Simulation summary

Compound & Case & Theory & Remark & Result \\
\hline
the aqueous cleavage of the Si-O bond of Si(OSiH3)2(OH)-OH (a cluster model of SiO2) by HF & 3 further explicit waters, etchant at 1 mol/L, associative path & LC-ωPBE-D3(BJ)/SMD//B3LYP-D4 & this method missed its lab check & G_rel of the reactant complex (RC) at 25 °C, with the infinitely separated reactants set to zero 17.8 kJ/mol; Gibbs energy of activation for TS1 measured from the separated reactants (Si-F formation and H transfer, 25 °C) 57.1 kJ/mol; relative free energy ΔG of the adduct IM1 at 25 °C (separated reactants taken as zero) 47.2 kJ/mol; Gibbs energy ΔG at 25 °C of transition state 2 (2 hydrogen transfers) referenced to infinitely separated reactants 55.3 kJ/mol; ΔG(IM2) relative to isolated reactants (adduct, T = 25 °C) 26.5 kJ/mol; free energy of the third transition state (Si-O bond breaking) with respect to the isolated reactants at 25 °C 40.8 kJ/mol \\
amorphous In-Ga oxide (In:Ga = 1:5) & O atom (bonded to 3 Ga at 1.85 to 1.97 Å), defect-free, quenched sample 2 & DFT (r2SCAN) & such values missed their lab check; a learned potential made the glass & electric quadrupole coupling constant C_Q of the O-17 nucleus 7.40 MHz; asymmetry parameter η of the electric field gradient tensor 0.16 \\
an isolated pair of neutral Ir and Bi atoms & lowest electronic state found & scalar-relativistic r2SCAN & - & HOMO level at 0.45 Å separation -3.93 eV; HOMO level at 0.5 Å separation -4.40 eV; HOMO level at 0.6 Å separation -2.03 eV; HOMO level at 0.7 Å separation -3.03 eV; HOMO level at 0.8 Å separation -3.66 eV; HOMO level at 0.9 Å separation -4.61 eV \\
interfacial Co in the coincidence cell of Cu(111) on Ta-terminated trigonal Ta₂N(0001) & one solute atom per 0.72 nm², matched at 13:9 surface cells, rotated by 13.9°, Ta2N strained by -1.2% and -1.2% & DFT (r2SCAN) & this method missed its lab check; an idealized interface, with no sites tried inside the Ta2N; the conductor would break within itself first & Δ(2γ_int) per solute atom in the Rice-Wang model, solute on the Ta₂N fracture surface (negative = embrittling) 0.08 eV; ΔW_sep/A, solute on the Ta₂N fracture surface 0.02 J/m^2 \\